compound & symmetry & functional & interband ε2 (0.5 eV) & interband ε2 (0.75 eV) & interband ε2 (1 eV) & interband ε2 (1.25 eV) & interband ε2 (1.5 eV) & interband ε2 (2 eV) \\
\hline
Ba-Mg-Ag compound Ba5MgAg4 & P4/mmm & DFT (r2SCAN) & 26 & 8.3 & 6.5 & 6.6 & 6.1 & 6.5 \\